MgZnSe2 [P-4m2, tetragonal], Rh_{Mg} center, an ordered alloy
functional: DD-RSH-CAM
ZPL for capture of a valence-band hole (initial charge state -1): 2.73 eV
E_rel (h⁺ capture at q = -1): 0.42 eV
average phonon energy for hole capture in charge state -1: 22 meV
lower limit of the Huang-Rhys parameter for hole capture at q = -1: 19.7
classical NMP hole-capture barrier (initial charge state -1): 3.12 eV
emission peak energy for radiative hole capture in charge state -1: 2.30 eV

GaAl7N8 [Cm, monoclinic], Li_{Ga} center, an ordered alloy
functional: r²SCAN with HSE06 band edges + a polaron self-interaction correction
no-phonon line energy for electron trapping by the defect in charge state -1: 3.07 eV
relaxation energy for electron capture in charge state -1: 0.74 eV
mean phonon energy Eph for capture of an electron by the -1 charge state: 76 meV
lower bound on the Huang–Rhys factor S for electron capture in charge state -1: 9.8
configuration-coordinate crossing-point barrier for electron capture by the -1 charge state: 1.83 eV
FWHM at 300 K of the luminescence from electron capture by a centre of charge -1: 0.59 eV

InAlP2 [P-4m2], Sr on In's site
functional: DFT-HSE06
remark: not checked against measurements
no-phonon line energy for electron trapping by the defect in charge state 0: 1.88 eV
relaxation energy for electron capture in charge state 0: 0.29 eV
mean phonon energy Eph for capture of an electron by the 0 charge state: 30 meV
lower bound on the Huang–Rhys factor S for electron capture in charge state 0: 9.7
configuration-coordinate crossing-point barrier for electron capture by the 0 charge state: 2.19 eV
free-to-bound emission peak (radiative electron capture, initial q = 0): 1.59 eV

zinc blende cadmium telluride, Ta_{Cd} center
functional: r²SCAN+rVV10 with HSE06 band edges
no-phonon line energy for electron trapping by the defect in charge state +2: 1.11 eV
relaxation energy for electron capture in charge state +2: 0.23 eV
mean phonon energy Eph for capture of an electron by the +2 charge state: 17 meV
lower bound on the Huang–Rhys factor S for electron capture in charge state +2: 13.8
configuration-coordinate crossing-point barrier for electron capture by the +2 charge state: 0.86 eV
FWHM at 300 K of the luminescence from electron capture by a centre of charge +2: 0.26 eV

Ga7AlAs8 [F-43m, cubic], N_{i} center, an ordered alloy
functional: DD-RSH-CAM
remark: a lower state may be missing; this method missed its lab check on levels
no-phonon line energy for electron trapping by the defect in charge state 0: 0.58 eV
relaxation energy for electron capture in charge state 0: 0.42 eV
mean phonon energy Eph for capture of an electron by the 0 charge state: 34 meV
lower bound on the Huang–Rhys factor S for electron capture in charge state 0: 12.3
configuration-coordinate crossing-point barrier for electron capture by the 0 charge state: 0.01 eV

silicon carbodiimide nitride [Aea2, orthorhombic], Sn_{Si} center
functional: r²SCAN with HSE06 band edges
remark: may be too deep
ZPL for capture of a valence-band hole (initial charge state -2): 3.59 eV
E_rel (h⁺ capture at q = -2): 1.27 eV
average phonon energy for hole capture in charge state -2: 59 meV
lower limit of the Huang-Rhys parameter for hole capture at q = -2: 21.6
classical NMP hole-capture barrier (initial charge state -2): 1.05 eV
free-to-bound emission linewidth at 300 K (hole capture in charge state -2): 0.71 eV

rutile magnesium fluoride [P42/mnm, tetragonal], Mn_{Mg} center
functional: DFT-HSE06
remark: this method missed its lab check on levels
no-phonon line energy for electron trapping by the defect in charge state +1: 5.96 eV
relaxation energy for electron capture in charge state +1: 2.48 eV
mean phonon energy Eph for capture of an electron by the +1 charge state: 71 meV
lower bound on the Huang–Rhys factor S for electron capture in charge state +1: 35.1
configuration-coordinate crossing-point barrier for electron capture by the +1 charge state: 1.22 eV
free-to-bound emission peak (radiative electron capture, initial q = +1): 3.48 eV

GaAlSb2 [P-4m2], W on Al's site, an ordered alloy
functional: DD-RSH-CAM
ZPL for capture of a valence-band hole (initial charge state 0): 0.58 eV
E_rel (h⁺ capture at q = 0): 0.18 eV
average phonon energy for hole capture in charge state 0: 18 meV
lower limit of the Huang-Rhys parameter for hole capture at q = 0: 9.8
classical NMP hole-capture barrier (initial charge state 0): 0.24 eV
emission peak energy for radiative hole capture in charge state 0: 0.41 eV

macedonite (PTO), Rh_{Pb} center
functional: r²SCAN with HSE06 band edges
remark: a charge may not be stable
no-phonon line energy for electron trapping by the defect in charge state 0: 1.84 eV
relaxation energy for electron capture in charge state 0: 0.57 eV
mean phonon energy Eph for capture of an electron by the 0 charge state: 48 meV
lower bound on the Huang–Rhys factor S for electron capture in charge state 0: 11.8
configuration-coordinate crossing-point barrier for electron capture by the 0 charge state: 0.71 eV
FWHM at 300 K of the luminescence from electron capture by a centre of charge 0: 0.46 eV

GaAl3P4 [P-43m, cubic], Li_{Ga} center, an ordered alloy
functional: DD-RSH-CAM
remark: not converged with the cell's size
no-phonon line energy for electron trapping by the defect in charge state -1: 1.53 eV
relaxation energy for electron capture in charge state -1: 0.42 eV
mean phonon energy Eph for capture of an electron by the -1 charge state: 38 meV
lower bound on the Huang–Rhys factor S for electron capture in charge state -1: 11.0
configuration-coordinate crossing-point barrier for electron capture by the -1 charge state: 0.74 eV
free-to-bound emission peak (radiative electron capture, initial q = -1): 1.11 eV

Al7BN8 [Cm], interstitial Si, an ordered alloy
functional: DD-RSH-CAM
remark: a lower state may be missing; not converged with the cell's size; this method missed its lab check on levels
ZPL for capture of a valence-band hole (initial charge state +1): 3.80 eV
E_rel (h⁺ capture at q = +1): 1.00 eV
average phonon energy for hole capture in charge state +1: 103 meV
lower limit of the Huang-Rhys parameter for hole capture at q = +1: 9.7
classical NMP hole-capture barrier (initial charge state +1): 1.96 eV
emission peak energy for radiative hole capture in charge state +1: 2.80 eV

ScAl7N8 [Cm, monoclinic], Ir_{Sc} center, an ordered alloy
functional: DFT-HSE06
no-phonon line energy for electron trapping by the defect in charge state +1: 2.74 eV
relaxation energy for electron capture in charge state +1: 0.75 eV
mean phonon energy Eph for capture of an electron by the +1 charge state: 91 meV
lower bound on the Huang–Rhys factor S for electron capture in charge state +1: 8.2
configuration-coordinate crossing-point barrier for electron capture by the +1 charge state: 1.33 eV
free-to-bound emission peak (radiative electron capture, initial q = +1): 1.99 eV

In3AlAs4 [P-43m, cubic], Au_{In} center, an ordered alloy
functional: DFT-HSE06
ZPL for capture of a valence-band hole (initial charge state -1): 0.55 eV
E_rel (h⁺ capture at q = -1): 0.10 eV
emission peak energy for radiative hole capture in charge state -1: 0.45 eV
free-to-bound emission linewidth at 300 K (hole capture in charge state -1): 0.17 eV

hexagonal cadmium sulphide, Pd_{Cd} center
functional: r²SCAN+rVV10 with HSE06 band edges
no-phonon line energy for electron trapping by the defect in charge state +1: 1.53 eV
relaxation energy for electron capture in charge state +1: 0.34 eV
mean phonon energy Eph for capture of an electron by the +1 charge state: 28 meV
lower bound on the Huang–Rhys factor S for electron capture in charge state +1: 12.3
configuration-coordinate crossing-point barrier for electron capture by the +1 charge state: 1.05 eV
FWHM at 300 K of the luminescence from electron capture by a centre of charge +1: 0.33 eV

MgZn3Se4 [P-43m, cubic], Sb_{Mg} center, an ordered alloy
functional: r²SCAN with HSE06 band edges
ZPL for capture of a valence-band hole (initial charge state 0): 2.07 eV
E_rel (h⁺ capture at q = 0): 0.78 eV
average phonon energy for hole capture in charge state 0: 13 meV
lower limit of the Huang-Rhys parameter for hole capture at q = 0: 62.4
classical NMP hole-capture barrier (initial charge state 0): 0.53 eV
free-to-bound emission linewidth at 300 K (hole capture in charge state 0): 0.48 eV

BiSbTe3 [P2/m, monoclinic], Co_{Bi} center, an ordered alloy
functional: r²SCAN+rVV10 with HSE06 band edges
remark: an unsure finite-size correction; a charge may not be stable; this method missed its lab check on levels
ZPL for capture of a valence-band hole (initial charge state -2): 0.41 eV
E_rel (h⁺ capture at q = -2): 0.07 eV
free-to-bound emission linewidth at 300 K (hole capture in charge state -2): 0.14 eV